Computed values

BaSrSi₂N₄ (Pbca, no. 61) by r²SCAN+rVV10 → shear modulus 74 GPa, Young's modulus 190 GPa
LuNi3Cu2 (R3m) by r2SCAN → shear modulus 67 GPa, Young's modulus 177 GPa
CsRb5BaBi4Zr4O18 (P2/m) by r2SCAN → shear modulus 38 GPa, Young's modulus 93 GPa
LiAs₃O₈ (P2₁/c, no. 14) by r²SCAN+rVV10 → shear modulus 113 GPa, Young's modulus 282 GPa
NiSc₇S₆ (R3̄, no. 148) by r2SCAN → shear modulus 64 GPa, Young's modulus 156 GPa
Cu₄Al₃Te₇ (Cmc2₁, no. 36) by r2SCAN → shear modulus 23 GPa, Young's modulus 61 GPa
Mo₃B₂ (P4/mbm, no. 127) by r2SCAN → shear modulus 185 GPa, Young's modulus 463 GPa
Gd₁₂Al₁₇Si₃O₄₅N₃ (P1, no. 1) by r2SCAN → shear modulus 110 GPa, Young's modulus 275 GPa
ScIrMo₂O₈ (C2/m, no. 12) by r²SCAN+U → shear modulus 98 GPa, Young's modulus 259 GPa
CsAgHfSe₃ (P2₁/m, no. 11) by r²SCAN+rVV10 → shear modulus 18 GPa, Young's modulus 47 GPa
AuSnF₉ (P3̄, no. 147) by r²SCAN+rVV10 → shear modulus 16 GPa, Young's modulus 40 GPa
Cu3Ge (P63/mmc) by r2SCAN → shear modulus 49 GPa, Young's modulus 133 GPa